Calculated properties

r²SCAN run on Cu substituting for Co at the coincidence interface of Si-terminated CoSi2(111) with N-terminated wurtzite AlN(000-1), Γ = 1/1.10 atoms/nm², 9:13 interface supercell, twisted by 13.9°, AlN lattice strained 0.7% and 0.7% (remark: this method missed its lab check; an idealized interface, with no sites tried inside the AlN; the conductor would break within itself first; includes a transfer of charge that parted faces wouldn't have) finished: Rice-Wang change in the work of separation per solute atom (negative if embrittling) (solute on the AlN fracture surface) = 0.79 eV, change in the work of separation per area (solute on the AlN fracture surface) = 0.11 J/m²
RPBE run on Pt at the coincidence interface of Cu(111) with Si-terminated 3C-SiC(111), one solute atom per 0.72 nm², matched at 13:9 surface cells, rotated by 13.9°, SiC strained by -1.4% and -1.4% (remark: the same calculation in r2SCAN missed its lab check; an idealized interface, with no sites tried inside the SiC; the conductor would break within itself first; includes a transfer of charge that parted faces wouldn't have) finished: Rice-Wang change in the work of separation per solute atom (negative if embrittling) (solute on the SiC fracture surface) = -0.37 eV